First-principles data

bare TiN(100), MoF6 adsorbed on a full inhibitor layer of ethanol (bound by EtOH → C2H5O* + ½ H2; 6.7 per nm²), less one molecule per cell,, 1.78 nm² cell
functional: transition-state theory on optB88-vdW//r2SCAN+rVV10
remark: not checked against measurements; with estimated vibrations
Arrhenius desorption activation energy of the intact molecule at 400 °C: 3.67 eV
log10 of the molecular desorption rate constant in s⁻¹ at 250 °C: -17.7
log10 of the molecular desorption rate constant in s⁻¹ at 400 °C: -9.7
log10 of the molecular desorption rate constant in s⁻¹ at 550 °C: -4.7

amorphous Si3N4 film surface with NH2 and NH site densities of 4.3 and 4.3 nm⁻², respectively, bis(ethylcyclopentadienyl)ruthenium adsorbed on a full inhibitor layer of 2,2,6,6-tetramethyl-3,5-heptanedione (enol) (bound by Hthd + NH2* → C11H19O2* + NH3; 1.7 per nm²), 1.16 nm² cell
functional: transition-state theory on optB88-vdW//r2SCAN+rVV10
remark: not checked against measurements; one patch of a glass that a learned potential made; the slab has a lower form; with estimated vibrations
Arrhenius desorption activation energy of the intact molecule at 250 °C: 0.97 eV
log10 of the molecular desorption rate constant in s⁻¹ at 150 °C: 6.7
log10 of the molecular desorption rate constant in s⁻¹ at 250 °C: 8.9
log10 of the molecular desorption rate constant in s⁻¹ at 350 °C: 10.4

Co native oxide surface model: wurtzite CoO(0001), 5.7 OH/nm², all bridging, bis(ethylcyclopentadienyl)ruthenium adsorbed, 1.40 nm² cell
functional: transition-state theory on r2SCAN+rVV10
remark: not checked against measurements
Arrhenius desorption activation energy of the intact molecule at 250 °C: 0.95 eV
log10 of the pre-exponential for desorption of the adsorbed molecule without reaction, in s⁻¹, at 250 °C: 17.5
log10 of the molecular desorption rate constant in s⁻¹ at 150 °C: 6.2
log10 of the molecular desorption rate constant in s⁻¹ at 250 °C: 8.4
log10 of the molecular desorption rate constant in s⁻¹ at 350 °C: 9.8
log10 of the molecular desorption rate constant in s⁻¹ at 450 °C: 10.8

pristine Mo(110), MoCl5 adsorbed on a full inhibitor layer of butanal (bound by butanal → C4H7O* + ½ H2; 5.9 per nm²), less one molecule per cell,, 1.54 nm² cell
functional: transition-state theory on r2SCAN+rVV10
remark: not checked against measurements; each molecule is taken to wait as the bound ion; the adsorbed precursor is ionized, so this holds only at about one per cell; with estimated vibrations
Arrhenius desorption activation energy of the intact molecule at 400 °C: 1.69 eV
log10 of the pre-exponential for desorption of the adsorbed molecule without reaction, in s⁻¹, at 400 °C: 16.8
log10 of the molecular desorption rate constant in s⁻¹ at 250 °C: 0.6
log10 of the molecular desorption rate constant in s⁻¹ at 400 °C: 4.2
log10 of the molecular desorption rate constant in s⁻¹ at 550 °C: 6.5

bare W(110), HfCl4 adsorbed on a full inhibitor layer of methanesulfonic acid (bound by MeSO3H → CH3SO3* + ½ H2; 6.1 per nm²), less one molecule per cell,, 1.48 nm² cell
functional: transition-state theory on optB88-vdW//r2SCAN+rVV10
remark: not checked against measurements; with estimated vibrations
Arrhenius desorption activation energy of the intact molecule at 250 °C: 1.19 eV
log10 of the molecular desorption rate constant in s⁻¹ at 150 °C: 3.6
log10 of the molecular desorption rate constant in s⁻¹ at 250 °C: 6.4
log10 of the molecular desorption rate constant in s⁻¹ at 350 °C: 8.2

methylated a-SiO2 (SiOCH model) with 2.8 Si-CH3 and 1.4 OH per nm², bis(dimethylamino)dimethylsilane adsorbed, 1.45 nm² cell
functional: transition-state theory on r2SCAN+rVV10
remark: not checked against measurements; one patch of a glass that a learned potential made; the slab may have a lower form
Arrhenius desorption activation energy of the intact molecule at 250 °C: 0.82 eV
log10 of the pre-exponential for desorption of the adsorbed molecule without reaction, in s⁻¹, at 250 °C: 18.3
log10 of the molecular desorption rate constant in s⁻¹ at 150 °C: 8.5
log10 of the molecular desorption rate constant in s⁻¹ at 250 °C: 10.4
log10 of the molecular desorption rate constant in s⁻¹ at 350 °C: 11.6
log10 of the molecular desorption rate constant in s⁻¹ at 450 °C: 12.5

pristine Cu(111), butanoic acid adsorbed, 0.88 nm² cell
functional: transition-state theory on r2SCAN+rVV10
Arrhenius desorption activation energy of the intact molecule at 250 °C: 0.74 eV
log10 of the pre-exponential for desorption of the adsorbed molecule without reaction, in s⁻¹, at 250 °C: 16.8
log10 of the molecular desorption rate constant in s⁻¹ at 150 °C: 7.9
log10 of the molecular desorption rate constant in s⁻¹ at 250 °C: 9.7
log10 of the molecular desorption rate constant in s⁻¹ at 350 °C: 10.8
log10 of the molecular desorption rate constant in s⁻¹ at 450 °C: 11.6

native copper oxide modeled as Cu2O(100) with 5.6 bridging OH nm⁻², bis(cyclopentadienyl)ruthenium adsorbed, 1.43 nm² cell
functional: transition-state theory on optB88-vdW//r2SCAN+rVV10
remark: not checked against measurements
Arrhenius desorption activation energy of the intact molecule at 250 °C: 0.76 eV
log10 of the molecular desorption rate constant in s⁻¹ at 150 °C: 7.3
log10 of the molecular desorption rate constant in s⁻¹ at 250 °C: 9.0
log10 of the molecular desorption rate constant in s⁻¹ at 350 °C: 10.2
log10 of the molecular desorption rate constant in s⁻¹ at 450 °C: 11.0

bare Ru(0001), tricarbonyl(trimethylenemethane)ruthenium adsorbed on a full inhibitor layer of iodoethane (bound by EtI → C2H4* + I* + ½ H2; 2.5 per nm²), less one molecule per cell,, 1.57 nm² cell
functional: transition-state theory on optB88-vdW//r2SCAN+rVV10
remark: not checked against measurements; the inhibitors move aside, over an unknown barrier; with estimated vibrations
Arrhenius desorption activation energy of the intact molecule at 250 °C: 2.74 eV
log10 of the molecular desorption rate constant in s⁻¹ at 150 °C: -14.5
log10 of the molecular desorption rate constant in s⁻¹ at 250 °C: -8.2
log10 of the molecular desorption rate constant in s⁻¹ at 350 °C: -4.0

amorphous HfO2 with 6.7 OH per nm², bis(ethylcyclopentadienyl)ruthenium adsorbed on a full inhibitor layer of acetylacetone (enol) (bound by Hacac + OH* → C5H7O2* + H2O; 3.3 per nm²), 1.19 nm² cell
functional: transition-state theory on HSE06-D3(BJ)//r2SCAN+rVV10
remark: not checked against measurements; crowded by its periodic images; one patch of a glass that a learned potential made; with estimated vibrations
Arrhenius desorption activation energy of the intact molecule at 250 °C: 0.75 eV
log10 of the molecular desorption rate constant in s⁻¹ at 150 °C: 9.3
log10 of the molecular desorption rate constant in s⁻¹ at 250 °C: 11.1
log10 of the molecular desorption rate constant in s⁻¹ at 350 °C: 12.2

non-crystalline Al2O3 with 7.2 surface OH groups per square nanometer, MoCl5 adsorbed on a full inhibitor layer of pyrrole (bound by pyrrole + OH* → C4H4N* + H2O; 2.7 per nm²), less one molecule per cell,, 1.11 nm² cell
functional: transition-state theory on HSE06-D3(BJ)//r2SCAN+rVV10
remark: not checked against measurements; its electronic state is in doubt; one patch of a glass that a learned potential made; the slab has a lower form; with estimated vibrations
Arrhenius desorption activation energy of the intact molecule at 400 °C: 1.79 eV
log10 of the molecular desorption rate constant in s⁻¹ at 250 °C: 0.4
log10 of the molecular desorption rate constant in s⁻¹ at 400 °C: 4.3
log10 of the molecular desorption rate constant in s⁻¹ at 550 °C: 6.7

amorphous TiO2 with 4.1 OH per nm², HfCl4 adsorbed on a full inhibitor layer of butylphosphonic acid (bound by BuPO3H2 + OH* → PC4H10O3* + H2O; 3.4 per nm²), 1.46 nm² cell
functional: transition-state theory on HSE06-D3(BJ)//r2SCAN+rVV10
remark: not checked against measurements; one patch of a glass that a learned potential made; with estimated vibrations
Arrhenius desorption activation energy of the intact molecule at 250 °C: 1.73 eV
log10 of the molecular desorption rate constant in s⁻¹ at 150 °C: -3.3
log10 of the molecular desorption rate constant in s⁻¹ at 250 °C: 0.7
log10 of the molecular desorption rate constant in s⁻¹ at 350 °C: 3.4

amorphous WO3 with 4.1 OH per nm² (a model of tungsten's native oxide), (dimethylamino)trimethylsilane adsorbed, 1.46 nm² cell
functional: transition-state theory on r2SCAN+rVV10
remark: not checked against measurements; one patch of a glass that a learned potential made
Arrhenius desorption activation energy of the intact molecule at 250 °C: 0.74 eV
log10 of the pre-exponential for desorption of the adsorbed molecule without reaction, in s⁻¹, at 250 °C: 19.6
log10 of the molecular desorption rate constant in s⁻¹ at 150 °C: 10.7
log10 of the molecular desorption rate constant in s⁻¹ at 250 °C: 12.4